Formula	Space group	System	Functional	Remark	E_f [eV atom⁻¹]
MgAlNO	No. 29	-	r2SCAN	-	-2.22
BaZn2AlGe	No. 107	-	r2SCAN+SOC	-	-0.37
Y5AsSb4	No. 139	-	PBEsol	-	-1.26
Hf5SSe8Te	No. 8	ultrathin sheet, 1 monolayer	r2SCAN+D3(BJ)	-	-1.44
La4AgAuSi4	No. 8	-	PET-OMAD-S (machine-learned potential)	-	-0.77
Ga5N2As2Sb	R3m	-	PBEsol	-	-0.01
TiSnS3Se	No. 6	-	rev-vdW-DF2	-	-0.88
VCoNi2Si5	No. 44	-	LDA	doubtful: it includes the strain energy of another functional's geometry	-0.44
Sn2GeC	No. 12	-	PET-OMAD-S (machine-learned potential)	-	0.51
Cd2Pb4Sn6Te10SeS	P1	-	PET-MAD-S 1.6 (machine-learned potential)	-	-0.40
CdPbAsSb	No. 9	-	r2SCAN	-	-0.03
Co5NiGa6	No. 65	-	PET-OMat-S (machine-learned potential)	-	-0.28
Y3Sb2S	No. 164	-	PET-OMat-S (machine-learned potential)	-	-1.41
AgInSe2O8	No. 12	-	MS2	doubtful: it includes the strain energy of another functional's geometry	-0.77
HfTi2C	No. 65	-	mBEEF	doubtful: it includes the strain energy of another functional's geometry	-0.48
AgCu3	No. 74	-	optPBE-vdW	doubtful: it includes the strain energy of another functional's geometry	0.08
Sr3Au2In7	C2/m	-	PET-MAD-S 1.6 (machine-learned potential)	-	-0.52
La3GeN	No. 127	-	PBEsol	-	-0.96
Ag2Al6AsP3Te4	No. 42	-	r2SCAN	-	-0.53
YWN3	No. 15	-	optPBE-vdW	doubtful: it includes the strain energy of another functional's geometry	-1.16
Y3MoC3	Cmcm	-	optB86b-vdW	doubtful: it includes the strain energy of another functional's geometry	-0.44
CaPt3P	No. 107	-	OFR2	doubtful: it includes the strain energy of another functional's geometry	-0.86
LaScTiRuO6	No. 146	-	r2SCAN+rVV10	doubtful: it includes the strain energy of another functional's geometry	-3.04
Ta2Ni2GeSi	No. 26	-	rev-vdW-DF2	doubtful: it includes the strain energy of another functional's geometry	-0.55
LaCo4B4	No. 86	-	r2SCAN+rVV10	-	-0.38
NbRuCo	No. 194	-	HSE06	doubtful: it includes the strain energy of another functional's geometry	-0.11
La2Pd2SiAs	No. 187	-	optPBE-vdW	doubtful: it includes the strain energy of another functional's geometry	-1.08
Ta5Nb3W8	No. 35	-	r2SCAN	-	-0.05
FeCoSi	No. 62	-	vdW-DF2	doubtful: it includes the strain energy of another functional's geometry	-0.08
Co4Pd3Ni3	No. 156	-	GAM	doubtful: it includes the strain energy of another functional's geometry	0.11
Ca4Pt2Pd	No. 166	-	r2SCAN	-	-0.83
LaAg4Sn	No. 216	-	PBEsol+D3	doubtful: it includes the strain energy of another functional's geometry	-0.25